DFT results

When a pair made of a Hf dopant on a Si site and a N-site vacancy in beta-trisilicon tetranitride (No. 176) (N site in a shell of 3 Si, mean radius 1.74 Å, charge states -2 and -3 with net moments of 1 μB and 0 μB respectively) is calculated with DD-r²SCAN (remark: such barriers missed their lab check, and real ones can be far lower), the E_b,n (classical, CC diagram, q = -2 before capture) is 0.00 eV and the Marcus activation energy for electron capture by the defect in charge state -2 is 0.01 eV.

When a pair made of a Be dopant on a Ga site and a N-site vacancy in hexagonal gallium mononitride (spin magnetic moments of 0 and 1 μB in charge states +2 and +1, respectively) is calculated with r²SCAN (remark: one charge is never the lowest (negative U); from an extrapolated curve; such barriers missed their lab check, and real ones can be far lower), the E_b,n (classical, CC diagram, q = +2 before capture) is 0.21 eV.

We ran HISS on a P dopant on an Al site in wurtzite aluminium nitride (No. 186) (total spin moment of 1 μB in the +1 charge state and 0 μB in the 0 charge state, with a metastable structure in the +1 charge state) (remark: one charge is never the lowest (negative U); such barriers missed their lab check, and real ones can be far lower) and found that its E_b,n (classical, CC diagram, q = +1 before capture) is 0.21 eV, its Marcus activation energy for electron capture by the defect in charge state +1 is 0.23 eV, its classical activation energy for hole capture at charge 0, from the CC diagram is 1.95 eV and its Marcus barrier height for hole trapping at the defect with charge 0 is 0.54 eV.

When a pair made of a Ge dopant on a Si site and a H interstitial defect in α-quartz silicon(IV) oxide (No. 154) (spin magnetic moments of 1 and 0 μB in charge states 0 and -1, respectively) is calculated with HISS (remark: it has rearranged away from the named sites; one charge is never the lowest (negative U); such barriers missed their lab check, and real ones can be far lower), the E_b,n (classical, CC diagram, q = 0 before capture) is 0.94 eV, the Marcus activation energy for electron capture by the defect in charge state 0 is 0.46 eV and the Marcus barrier height for hole trapping at the defect with charge -1 is 1.60 eV.

We ran DD-r²SCAN on Hf on In's site next to a vacancy of O in bixbyite In2O3 (Ia-3) (on the In site with 6 O neighbours at a mean 2.19 Å, net spin 1 μB at charge +2 and 0 μB at charge +1) (remark: the pair isn't bound at some charges; the host also self-traps holes; such barriers missed their lab check, and real ones can be far lower) and found that its classical activation energy for hole capture at charge +1, from the CC diagram is 1.08 eV.

We ran HSE06 on a pair made of a P dopant on a C site and a C-site vacancy in 4H-carborundum (hk configuration on C sites, total magnetic moment 0 μ_B for q = +1 and 1 μ_B for q = 0) (remark: one charge is never the lowest (negative U); from an extrapolated curve; such barriers missed their lab check, and real ones can be far lower) and found that its E_b,n (classical, CC diagram, q = +1 before capture) is 0.08 eV and its classical activation energy for hole capture at charge 0, from the CC diagram is 1.41 eV.

When a native F interstitial in fluorite calcium difluoride (spin magnetic moments of 0 and 1 μB in charge states +1 and 0, respectively) is calculated with HSE06 (remark: the spin is unsure; may be a broken-symmetry spin state; one vibration describes it poorly; such barriers missed their lab check, and real ones can be far lower), the classical activation energy for hole capture at charge 0, from the CC diagram is 0.24 eV and the Marcus barrier height for hole trapping at the defect with charge 0 is 0.22 eV.

When a pair made of a Ba dopant on a Hf site and a F dopant on an O site in monoclinic hafnium dioxide (O site in a shell of 3 Hf, mean radius 2.08 Å, charge states +2 and +1 with net moments of 1 μB and 0 μB respectively) is calculated with DD-r²SCAN (remark: the host also self-traps holes; from an extrapolated curve; such barriers missed their lab check, and real ones can be far lower), the classical activation energy for hole capture at charge +1, from the CC diagram is 0.01 eV and the Marcus barrier height for hole trapping at the defect with charge +1 is 0.03 eV.